| formula | case | theory | remark | result |
|---|---|---|---|---|
| hydrogen-passivated silicon (001) 2×1 surface having SB steps without rebonded edge atoms | reaction SiH3(g) + H* → SiH4(g) (abstraction by a radical) at a surface Si atom at a step's edge, surface supercell of 4.73 nm² | rev-vdW-DF2//r2SCAN+rVV10 | not checked against measurements; the surface has already gained unpaired spins | E$_{ads}$ before reaction (negative = bound) -0.50 eV |
| α-cristobalite SiO$_{2}$(101) with 4.9 Q3 silanols (single Si-OH) per nm² | reaction O-Hf(MeCp)2(OMe)* + H2S → O-Hf(MeCp)2(SH)* + MeOH (co-reactant's ligand exchange; following O-H* + Hf(MeCp)2Me(OMe) → O-Hf(MeCp)2(OMe)* + CH4; the grafted Hf is bonded to one O of the surface), surface supercell of 1.63 nm² | r2SCAN+rVV10 | not checked against measurements | E$_{ads}$ before reaction (negative = bound) -0.46 eV; reaction energy ΔE, separated reactants → separated products 0.21 eV; E$_{rxn}$ at the most stable site found (separated products vs. separated reactants) 0.15 eV; E$_{rxn}$ with the gaseous product still adsorbed, relative to the separated reactants -0.38 eV; desorption energy of the gaseous product 0.59 eV |